DFT results

Q: What does r2SCAN+rVV10 give for H adsorbed on clean InP(110), coverage 2.7 nm⁻² (simulation cell with a 1.47 nm² cross-section parallel to the surface) (remark: this method missed its lab check on level shifts)?
A: The valence band maximum of the slab's upper half relative to vacuum is -5.35 eV and the E_CBM − E_vac for the slab's top half is -3.84 eV.

Task: estimate the HSE06 result for Ru on Ga's site in wurtzite GaN (P63mc) (net spin 0 μB at charge +1 and 1 μB at charge 0) (remark: such values missed their lab check).
Answer: luminescence band width at 0 K for capture of a hole by the defect with charge 0 0.44 eV

Task: estimate the rev-vdW-DF2 result for MeCpH adsorbed on Rh(211) (MeCpH: 1-methylcyclopentadiene).
Answer: shortest C–Rh bond length between adsorbate and surface 2.14 Å and longest C–C bond in the adsorbed species 1.52 Å

Q: What does r2SCAN give for an O atom (bonded to 1 In and 3 Zn; 3.61 Å from the defect) at interstitial H (charge -1; as a hydroxyl; nearest metals Ga at 2.4 Å, Zn at 2.5 Å, Ga at 3.1 Å, Ga at 3.6 Å and Zn at 3.6 Å) in amorphous InGaZnO4 of low density (5.24 g/cm³) (remark: such values missed their lab check; a learned potential made the glass; it may ionize in a larger cell; metals trap two of the electrons, and in HSE06 such forms are almost never as stable as charge +1; includes a lasting rearrangement of the glass)?
A: The ¹⁷O quadrupole coupling constant (C_Q) is -3.23 MHz and the quadrupole asymmetry parameter η is 0.67.

Task: estimate the transition-state theory on optB88-vdW//r2SCAN+rVV10 result for the reaction HfCpCl3 → Hf(C5H5)Cl2* + Cl* (HfCpCl3 = trichloro(cyclopentadienyl)hafnium) on amorphous MoO3 with 4.1 OH per nm² (a model of molybdenum's native oxide) (1.46 nm² cell, gas at 10 Pa) (remark: r2SCAN+rVV10 missed its lab check on sticking probabilities; from a constrained structure, not a true saddle; one patch of a glass that a learned potential made; with estimated vibrations).
Answer: log10 of the first-order rate constant for reaction of the adsorbed species, in s⁻¹, at 250 °C 6.5

Q: What does r2SCAN give for W_i migration in hexagonal zirconium boride (ZrB2) (P6/mmm) (remark: not checked against measurements; may not be converged with the cell's size; a lower path may be missing)?
A: The solution energy at the highest saddle point, relative to bulk W is 14.96 eV.

Task: estimate the ωB97M-V//ωB97X-D3(BJ) result for the dissociation of gaseous TiF into Ti and F atoms (remark: not checked against measurements; a ground state's spin is unsure).
Answer: 0 K bond dissociation energy 5.74 eV

Task: estimate the PBE0-D3(BJ)//ωB97X-D3(BJ) result for the ionizing collision of an electron with a free POBr molecule producing PO + Br⁺ + 2e (remark: not checked against measurements).
Answer: thermochemical reaction threshold ΔE(0 K) 14.91 eV